The etch step (*O)3Si(OSi(CH3)3) + HF(g) → (*O)3SiF + Si(CH3)3(OH)(g) (HF replacing OSi(CH3)3) on trimethylsilylated amorphous SiO₂ (2.1 OSi(CH3)3 nm⁻², 2.1 OH nm⁻²) (at the Si that starts bonded to O at 1.59, O at 1.61, O at 1.65 and O at 1.65 Å, whose 1.59 Å bond breaks, 1.45 nm² cell) was studied in r2SCAN+rVV10 (remark: one patch of a glass that a learned potential made; one site of one small amorphous model), where its slab HOMO energy vs. vacuum before the reaction step equals -7.00 eV, its E_LUMO (slab, before reaction, vs. vacuum) equals -1.40 eV, its slab HOMO energy vs. vacuum after reaction, with any gas-phase product removed equals -7.21 eV and its slab LUMO energy vs. vacuum after reaction, with any gas-phase product removed equals -1.59 eV.
Within r2SCAN+rVV10, the etch step (*Si)2(*SiH)Si(OH) + H2O(g) → (*Si)(*SiH)Si(OH)2 + *SiH (H2O breaking the Si-Si back bond) on (2×1)-reconstructed Si(100) surface with each dimer atom capped by a single H (1.18 nm² cell) (remark: its k-points omit Γ, so the gap may be too wide) is found to have a slab HOMO energy vs. vacuum before the reaction step of -5.13 eV and an E_LUMO (slab, before reaction, vs. vacuum) of -3.48 eV.